{"compound": "Mg7S5Se2", "space_group": "R-3m", "system": "-0.8% (0001) biaxial strain", "method": "DFT-HSE06", "calculated E_g (direct) [eV]": 3.850, "strain energy per atom [meV per atom]": 1.283, "mean in-plane normal stress in the tension-positive convention [GPa]": -1.388}
{"compound": "PbW3", "space_group": "Pm-3n", "system": "+1.5% (111) biaxial strain", "method": "DFT-r2SCAN", "D(E) averaged from about 0.2 eV below to about 0.2 eV above E_F [states/eV per atom]": 0.581, "strain energy per atom [meV per atom]": 6.803, "mean in-plane normal stress in the tension-positive convention [GPa]": 3.965}
{"compound": "BiFeO4", "space_group": "I4_1/a", "method": "PBEsol+DMFT", "highest long-lived on-site d-electron moment in the paramagnetic (PM) phase [μ_B]": 3.074, "maximum instantaneous local moment of a d shell [μ_B]": 3.354}
{"compound": "TaP", "space_group": "I4_1md", "system": "(100) biaxial strain, ε_∥ = +3%, ε_⊥ = 0", "method": "DFT-PBEsol", "R at 589 nm [%]": 49.91, "optical constant n at 589 nm": 4.223, "optical constant n at 193 nm": 2.255, "optical extinction coefficient at a wavelength of 193 nm": 2.876}
{"compound": "HgAg2GeSOTe2", "space_group": "P1", "system": "+0.5% (001) biaxial strain", "method": "DFT-PBEsol", "calculated band gap [eV]": 0.00}
{"compound": "Pd2WTiSi2", "space_group": "P2_1/m", "method": "PET-OMat-S (machine-learned potential)", "polycrystalline shear modulus in the Voigt-Reuss-Hill approximation [GPa]": 62.01, "VRH-averaged elastic modulus E [GPa]": 167.7, "ν_VRH": 0.352, "longitudinal sound speed in the polycrystalline material [km s⁻¹]": 5.361, "S-wave velocity of the polycrystalline material [km s⁻¹]": 2.562, "Debye temperature from elastic constants [K]": 350.4}
{"compound": "InAl3Zn4La4", "space_group": "Pm", "method": "r2SCAN+SOC", "remark": "doubtful: it includes the strain energy of another functional's geometry", "E_f [eV/atom]": -0.50}
{"compound": "NbHfSrNaO6", "space_group": "F-43m", "method": "SevenNet-0 (machine-learned potential)", "atomic volume [A^3/atom]": 13.6}